Computed values

formula & system & method & quadrupole coupling eQVzz/h of ⁶⁹Ga [MHz] & net spin on the atom (in its Voronoi cell) [electrons] \\
\hline
GaN & vacancy–Ge complex (V$_{\mathrm{Ga}}$–Ge$_{\mathrm{Ga}}$), charge 0, spin 1, about C1 symmetry, nucleus: Ga with 4 N at 1.92 to 1.97 Å, 4.76 Å from the atom with the most spin & DD-PBE0 on HSE06 geometries & -13.4 & -0.004 \\